DFT results

Y3Se2S2 (C2/m, monoclinic) by DFT (r2SCAN) => average distance from the Y site to its first coordination shell 2.994 Å